{"formula": "HfFeSi", "sg": "P4/nmm", "xc": "GAM", "remark": "doubtful: it relaxed to a cell whose proportions differ from the given one's by over 8%", "C33 [GPa]": 363.3, "C44 [GPa]": 129.2, "Poisson's ratio (Hill)": 0.241, "speed of sound (longitudinal, polycrystalline) [km s⁻¹]": 6.070, "transverse acoustic velocity vT in polycrystalline form [km s⁻¹]": 3.545, "Debye temperature from elastic constants [K]": 483.1}
{"formula": "Ca2MgAsN", "sg": "P4/mmm", "xc": "r2SCAN+SOC", "volume [Å³/atom]": 19.2}
{"formula": "Cu2Pd5", "sg": "C2/m", "xc": "MACE-MPA-0 (machine-learned potential)", "volume [Å³/atom]": 14.6}
{"formula": "Fe6IrSi", "sg": "R-3m", "xc": "HSE06", "DOS within ~0.2 eV of EF [states/eV per atom]": 0.214, "spin polarisation near the Fermi level [%]": 8.52, "largest local spin magnetic moment μ_spin [Bohr magnetons]": 3.365}